MACE-MPA-0 (machine-learned potential) run on ordered AlP0.75As0.25 [Cm], (001) biaxial strain, ε = +3.6% finished: mean atomic volume = 22.0 Å^3/atom
EAM (force field) run on Fe2CoNi [Pmmm], (001) biaxial strain, ε = -2% finished: mean atomic volume = 11.1 Å^3/atom